DFT results

When InGeS3 (C2/m, No. 12) is calculated with r2SCAN+D3(BJ)-ATM, the cell volume per atom is 22.8 Å³ per atom.